First-principles data

| Compound | Symmetry | experiment | Functional | Remark | Energy of formation [eV/atom] |
|---|---|---|---|---|---|
| Cu2ZnSnSe4 | I-42m | Cu2ZnSnSe4 (I-4): formation enthalpy = -391.91 kJ/mol, or -0.50773 eV/atom (298 K, calorimetry from elements) | r2SCAN+SOC | - | -0.47 |
| LiNaS | F$\bar{4}$3m, #216 | - | rSCAN | - | -1.32 |
| Cd$_{5}$Se$_{3}$Te$_{2}$ | R3m, #160 | - | DFT (LDA) | doubtful: it includes the strain energy of another functional's geometry | -0.44 |
| Ag$_{2}$BeS$_{4}$Si | I$\bar{4}$, #82 | - | PET-OMat-S (machine-learned potential) | - | -0.56 |
| TaAgCu2 | Fm-3m | - | DFT-PBEsol | - | 0.19 |
| Ba$_{3}$O$_{2}$S$_{7}$Sc$_{2}$Zr | C2/m, #12 | - | DFT-PBEsol | - | -2.14 |
| Zn2Si | Immm | - | DFT-r2SCAN | - | 0.30 |
| C$_{3}$Mo$_{3}$Ti$_{2}$W | P3m1, #156 | - | PET-OMAD-S (machine-learned potential) | - | -0.41 |
| Au$_{2}$IK$_{3}$ | P4/mmm, #123 | - | DFT-PBEsol | - | -0.58 |
| Ag$_{2}$O$_{2}$S | Fdd2, #43 | - | DFT-PBEsol | - | 0.09 |
| Ti$_{5}$W | Cmmm, #65 | - | DFT-r2SCAN | doubtful: it includes the strain energy of another functional's geometry | 0.06 |
| AsRbZn | P$\bar{6}$m2, #187 | - | PBEsol+D3(BJ) | - | -0.40 |
| GaIn$_{3}$P$_{3}$Sb | Pm, #6 | - | r2SCAN+SOC | - | -0.30 |
| CGeSi | Cm, #8 | - | DFT-HSE06 | - | 0.40 |
| InSSb$_{2}$ | P$\bar{1}$, #2 | - | DFT-PBEsol | - | -0.19 |
| Cs2AgCl7 | I4/mmm | - | TM | - | -1.10 |